Simulation summary

Compound	Space group	System	measured	Method	Remark	Result
In₆HgTe₄	No. 2	-	-	PBEsol	-	formation enthalpy -0.2 eV atom⁻¹
HfTaC2	P4/nmm	(101) surface, 9.0 Å film	-	r2SCAN	-	mean nearest-neighbour distance 2.135 Å; slab thickness between the outermost nuclei 8.116 Å; closest atom–atom distance 1.984 Å
Ba3ZrRu2O9	P63/mmc	neutral Ba vacancy (site 2 of 2), 30-atom cell	-	r2SCAN	-	average outward movement of the atoms coordinating the defect site 0.027 Å; displacement d_max of the most displaced host atom 0.144 Å
IrRhZnSn(110)	No. 216	4.4 Å film	-	r²SCAN+SOC	doubtful	D(E) averaged from about 0.2 eV below to about 0.2 eV above E_F 0.657 states/eV per atom
YCo₂AlC	No. 63	-	-	HSE06	-	D(E) averaged from about 0.2 eV below to about 0.2 eV above E_F 0.347 states/eV per atom
Ga₈Te₃Se₅	No. 6	Cuᵢ (q = 0) defect, 32-atom cell, from the pure elements	-	HSE06+D3(BJ)	doubtful: it includes the strain energy of another functional's geometry	defect formation enthalpy ΔH_f 1.8 eV
V₂Pt₂SSe₇	No. 6	I(Se) defect (site 2 of 7), 1 in 14	-	PET-OMat-S (machine-learned potential)	doubtful: it includes the strain energy of another functional's geometry	substitution energy 0.2 eV
Zr3N2	R-3c	neutral Zr vacancy, 30-atom cell	-	r2SCAN	-	average outward movement of the atoms coordinating the defect site 0.156 Å; displacement d_max of the most displaced host atom 0.240 Å
CuAsO₂	-	ultrathin sheet	-	HISS	-	calculated largest energy gap near the Fermi level 3.890 eV; calculated gap between the highest occupied and lowest unoccupied levels 3.890 eV
SrLa2Cu6	-	(10-10) film, about 13 Å thick ({11-20} on the underlying hexagonal axes), with Ni for the outermost Cu	-	HSE06	-	D(E) averaged from about 0.2 eV below to about 0.2 eV above E_F 0.312 states/eV per atom
Mg₂NbRh₄In	No. 123	v(Rh) (q = 0) defect, 32-atom cell	-	HSEsol	-	D(E) averaged from about 0.4 eV below to about 0.4 eV above E_F 0.290 states/eV per atom
SnPt₃S₈	No. 10	ultrathin sheet, 2 layers	-	HLE17	-	electron affinity χ 6.1 eV
B2 TiRu	No. 221	In(Ti) defect, 1 in 16	-	r2SCAN	-	substitution energy 1.3 eV
CsO₃Br(112̄0)	No. 160	9.7 Å film	-	PBEsol+D3	-	ionization potential 6.2 eV
AgCu₃Ni₂Sn₂	No. 166	-	-	PBEsol	-	lowest optical-branch frequency at the BZ center (negative for an imaginary mode) 63.48 cm^-1
BaCaLa₂Rh	No. 10	Sr(Ca) defect, 1 in 6	-	r²SCAN+D3(BJ)-ATM	-	substitution energy 0.2 eV
Sb₂Te₂Se₃	No. 12	-	-	r²SCAN+D3(BJ)	-	formation enthalpy -0.1 eV atom⁻¹
HgAsP(112̄0)	No. 156	7.0 Å film	-	HSE06	-	calculated energy gap 0.5 eV
GaAlAs₂	No. 8	As(Ga) (q = 0) defect, 40-atom cell	-	PBEsol	doubtful: the result may have an error that comes from the set-up or the analysis	average outward movement of the atoms coordinating the defect site 0.016 Å
Ag₃Te	No. 221	-	-	r2SCAN	-	volume per atom 20 Å³ per atom
HfWCr₄	No. 216	v(W) (q = 0) defect, 24-atom cell	-	rSCAN	-	D(E) averaged from about 0.4 eV below to about 0.4 eV above E_F 0.849 states/eV per atom
AlSiCN	P3m1	(11-20) surface, 10.8 Å film	-	HSEsol	-	electron affinity χ 2.9 eV
Fe2PdNi5	Pbam	-	-	PBEsol	-	net magnetic moment μ 1.2 Bohr magnetons per atom
TiO₂(B)	No. 12	P(O) defect (site 2 of 4), 1 in 24	TiO2 (TiO2 (B), C2/m): band gap 3.0 eV (n-type)	DD-r²SCANH	-	calculated largest energy gap near the Fermi level 2.267 eV; calculated gap between the highest occupied and lowest unoccupied levels 2.267 eV; total spin magnetic moment of the cell 1 μ_B; largest local magnetic moment (spin contribution) 0.397 μ_B
BaAl2Ge2	I4/mmm	(101) surface, 8.1 Å film	-	SevenNet-l3i5 (machine-learned potential)	-	γ_surf 0.5 J/m2
W₂MoN₃	No. 1	-	-	r2SCAN	-	D(E) averaged from about 0.4 eV below to about 0.4 eV above E_F 0.530 states/eV per atom
VMoRu(001)	No. 129	9.2 Å film	-	HSE06	-	calculated energy gap 0.0 eV
B5PAs2Sb2	Imm2	neutral O interstitial, 50-atom cell, from the pure elements	-	PBEsol	-	defect formation enthalpy ΔH_f -1.8 eV
keatite (SiO₂)	No. 96	Pd(Si) defect (site 1 of 2), 1 in 12	undoped SiO2 (phase not stated): band gap 9.0 eV (indirect)	HSE06	-	calculated largest energy gap near the Fermi level 2.590 eV; calculated gap between the highest occupied and lowest unoccupied levels 2.034 eV; total spin magnetic moment of the cell 2 μ_B; largest local magnetic moment (spin contribution) 0.768 μ_B
chalcopyrite CuInS2	I-42d	Zr substituting for In, 1 in 8	undoped CuInS2 (chalcopyrite, I-42d): band gap 1.5 eV	r²SCANh	doubtful: the moment doesn't fit the electron count, so bands are partly filled on this k-mesh	calculated largest energy gap near the Fermi level 1.051 eV; calculated gap between the highest occupied and lowest unoccupied levels 0.000 eV; total spin magnetic moment of the cell 0.750 μ_B; largest local magnetic moment (spin contribution) 0.401 μ_B
FePtCu	Imm2	-	-	PBEsol	-	volume per atom 13 Å³ per atom
SrVZnF₆	No. 149	Va(F) (q = 0) defect, 27-atom cell, from the pure elements	-	HSE06	doubtful: it includes the strain energy of another functional's geometry	defect formation enthalpy ΔH_f 6.3 eV